Calculated properties

When a Zn atom (bonded to 4 O; 3.42 Å from the defect) at an O vacancy holding one H (charge -1; as H on metal; the missing O was bonded to 1 Ga and 2 Zn; nearest metals Ga at 1.6 Å, Zn at 2.4 Å, Zn at 2.8 Å, Zn at 3.3 Å and Ga at 3.3 Å) in amorphous InGaZnO4 of low density (5.53 g/cm³) is calculated with r²SCAN (remark: not checked against measurements; a learned potential made the glass; metals trap two of the electrons, and in HSE06 such forms are almost never as stable as charge +1; without the cell's charged background, about 0.2 eV higher per unit of positive charge; with the core hole its sign may differ), the Zn 1s XPS binding energy shift (initial-state approximation) referenced to the mean of all Zn sites in the defect-free film is 0.03 eV and the Zn 1s binding energy shift in the initial-state approximation, relative to the same atom without the defect is 0.24 eV.